HSE06 on r²SCAN geometries predicts that ordered Cd-for-Al substitution (1 per 8 Al sites) in aluminum nitride in P6₃mc, hexagonal (wurtzite structure, neutral Al7CdN8 cell of symmetry P3m1, in tension along [0001], other stresses relaxed) (remark: not checked against measurements; earlier instabilities weren't tested) has an estimated ideal tensile strength σ_ideal at the r2SCAN peak-stress strain of 33.4 GPa.

HSE06 on r²SCAN geometries predicts that an ordered alloy with C on 1 of 16 Si sites in Si in Fd-3m (neutral Si15C cell of symmetry F-43m, in tension along [111], other stresses relaxed) (remark: not checked against measurements; a rough estimate, from a coarse k-mesh; the structure may change to another form before the highest stress; earlier instabilities weren't tested) has an estimated ideal tensile strength σ_ideal at the r2SCAN peak-stress strain of 18.3 GPa.

PBEsol predicts that interstitial B at the Σ7 (321)[-111] symmetric tilt grain boundary in bcc W (one B atom per 0.38 nm² of boundary, pulled along its normal at 0 K with the lateral lattice held, 60-site bicrystal 5.5 Å across at its narrowest with boundaries 13 Å apart) (remark: not checked against measurements; usually a few % past an instability) has an ideal tensile strength (maximum normal stress) of 39.1 GPa.